- AlBN₂ in P4̄m2, no. 115: DFT-LDA (remark: doubtful: the cell and its end members may not have kept one structure) formation energy referenced to the F4̄3m phases of BN and AlN 338.1 meV atom⁻¹